Compound  Space group  System  Functional  Remark  Result
ScNiP  Pnma, No. 62  at the r2SCAN equilibrium geometry, lattice constants ordered b < a < c  LAK  its Fermi surface is small, so slight doping could change this greatly  Sharvin conductance per unit area through the (111) plane 0.0304 ×10¹⁵ S/m²
TiAl₂  I4₁/amd, No. 141  DFT-r2SCAN optimised crystal structure  r2SCAN  -  Sharvin conductance per unit area through the (001) plane 0.266 ×10¹⁵ S/m²; Sharvin conductance per unit area through the (100) plane 0.401 ×10¹⁵ S/m²; Sharvin conductance per unit area through the (110) plane 0.412 ×10¹⁵ S/m²; Sharvin conductance per unit area through the (101) plane 0.398 ×10¹⁵ S/m²; Sharvin conductance per unit area through the (111) plane 0.410 ×10¹⁵ S/m²
LuSi  Cmcm  r2SCAN structure, axes c < a < b  HSE06  -  Sharvin conductance per unit area through the (111) plane 0.571 ×10¹⁵ S/m²
Ca₃Ni₄Ga₄  I-43m, No. 217  DFT-r2SCAN optimised crystal structure  PBEsol  -  Sharvin conductance per unit area through the (001) plane 0.310 ×10¹⁵ S/m²; Sharvin conductance per unit area through the (110) plane 0.332 ×10¹⁵ S/m²; Sharvin conductance per unit area through the (111) plane 0.347 ×10¹⁵ S/m²
Heusler Rh2CuSn  Fm-3m  r2SCAN structure  r2SCAN  -  Sharvin conductance per unit area through the (001) plane 0.586 ×10¹⁵ S/m²; Sharvin conductance per unit area through the (110) plane 0.537 ×10¹⁵ S/m²; Sharvin conductance per unit area through the (111) plane 0.556 ×10¹⁵ S/m²
CaAg  Cmcm  -  r2SCAN  not checked against measurements  Sharvin conductance per unit area through the (001) plane 0.638 ×10¹⁵ S/m²; Sharvin conductance per unit area through the (100) plane 0.429 ×10¹⁵ S/m²; Sharvin conductance per unit area through the (010) plane 0.491 ×10¹⁵ S/m²; Sharvin conductance per unit area through the (110) plane 0.450 ×10¹⁵ S/m²; Sharvin conductance per unit area through the (101) plane 0.583 ×10¹⁵ S/m²; Sharvin conductance per unit area through the (011) plane 0.630 ×10¹⁵ S/m²
V₃GeN  Cmcm, No. 63  DFT-r2SCAN optimised structure, a0 < c0 < b0  r2SCAN with spin–orbit coupling  a lower, magnetic state may exist  Sharvin conductance per unit area through the (001) plane 0.622 ×10¹⁵ S/m²; Sharvin conductance per unit area through the (100) plane 0.597 ×10¹⁵ S/m²; Sharvin conductance per unit area through the (010) plane 0.544 ×10¹⁵ S/m²; Sharvin conductance per unit area through the (110) plane 0.598 ×10¹⁵ S/m²; Sharvin conductance per unit area through the (101) plane 0.636 ×10¹⁵ S/m²; Sharvin conductance per unit area through the (011) plane 0.645 ×10¹⁵ S/m²
HfNiP  Pnma  r2SCAN structure, axes b < a < c  LAK  -  Sharvin conductance per unit area through the (111) plane 0.341 ×10¹⁵ S/m²
SrNiGe2  Cmcm  r2SCAN structure, axes c < a < b  r2SCAN with spin–orbit coupling  -  Sharvin conductance per unit area through the (111) plane 0.602 ×10¹⁵ S/m²
CaRhSn₂  Cmcm, No. 63  DFT-r2SCAN optimised structure, a0 < c0 < b0  PBEsol  -  Sharvin conductance per unit area through the (111) plane 0.447 ×10¹⁵ S/m²
BaAu₂In₂  Pnma, No. 62  at the r2SCAN equilibrium geometry, lattice constants ordered b < a < c  r2SCAN  -  Sharvin conductance per unit area through the (111) plane 0.441 ×10¹⁵ S/m²
CsCl-type ScPd  -  DFT-r2SCAN optimised crystal structure  r2SCAN with spin–orbit coupling  -  Sharvin conductance per unit area through the (001) plane 0.835 ×10¹⁵ S/m²; Sharvin conductance per unit area through the (110) plane 0.950 ×10¹⁵ S/m²; Sharvin conductance per unit area through the (111) plane 1.01 ×10¹⁵ S/m²
Re₃As₇  Im-3m, No. 229  DFT-r2SCAN optimised crystal structure  HSE06  -  Sharvin conductance per unit area through the (001) plane 0.0648 ×10¹⁵ S/m²; Sharvin conductance per unit area through the (110) plane 0.0653 ×10¹⁵ S/m²; Sharvin conductance per unit area through the (111) plane 0.0655 ×10¹⁵ S/m²
La3TiBi5  P63/mcm  r2SCAN structure  r2SCAN  without dispersion, so weakly bound layers or chains may lie too far apart  Sharvin conductance per unit area through the (0001) plane 0.291 ×10¹⁵ S/m²; Sharvin conductance per unit area through the (10-10) plane 0.132 ×10¹⁵ S/m²; Sharvin conductance per unit area through the (11-20) plane 0.133 ×10¹⁵ S/m²; Sharvin conductance per unit area through the (10-11) plane 0.260 ×10¹⁵ S/m²
D019 MoIr₃  -  DFT-r2SCAN optimised crystal structure  r2SCAN  -  Sharvin conductance per unit area through the (0001) plane 0.775 ×10¹⁵ S/m²; Sharvin conductance per unit area through the (10-10) plane 0.763 ×10¹⁵ S/m²; Sharvin conductance per unit area through the (11-20) plane 0.758 ×10¹⁵ S/m²; Sharvin conductance per unit area through the (10-11) plane 0.858 ×10¹⁵ S/m²
filled skutterudite LaOs₄Sb₁₂  -  DFT-r2SCAN optimised crystal structure  r2SCAN with spin–orbit coupling  -  Sharvin conductance per unit area through the (001) plane 0.161 ×10¹⁵ S/m²; Sharvin conductance per unit area through the (110) plane 0.171 ×10¹⁵ S/m²; Sharvin conductance per unit area through the (111) plane 0.174 ×10¹⁵ S/m²